DFT results

* NiMoF6 (space group R-3): PBE maximum magnetic moment on an individual atom 1.54 Bohr magnetons, μ_0M_s 0.00 T